DFT results

r2SCAN+rVV10 predicts that a single Pt atom adsorbed on Al(110) (remark: this method missed its lab check on barriers; the adatom is metastable, as it's lower once it enters or rearranges the surface) has a hopping diffusion barrier in the second easiest direction of 1.885 eV and a barrier for exchange with a surface atom of 0.559 eV.
HSE06//r2SCAN+rVV10 predicts that a single Co adatom on bare GaAs(110) (remark: the same calculation in r2SCAN+rVV10 missed its lab check on barriers; the adatom is metastable, as it's lower once it enters or rearranges the surface; it may sink or react before it hops; it lies within the top layers, so is no ordinary adatom; the saddle lies beneath the surface) has a hopping diffusion barrier in the second easiest direction of 0.930 eV.
rev-vdW-DF2 gives a single Ag adatom on bare rutile TiO2(110) (remark: the same calculation in r2SCAN+rVV10 missed its lab check on barriers; the search for paths was incomplete; depends on the slab's thickness) a hopping diffusion barrier in the second easiest direction of 0.345 eV.